Computed values

## I-42d ZnSnSb2(100) on P-4m2 InGaSb2(001) [zincblende (100)], fit 3
r2SCAN+rVV10 results
shortest distance across: 2.64 Å

## Ir(111) on PbF2(110) (fluorite structure)
r2SCAN+rVV10 results
spacing: 2.28 Å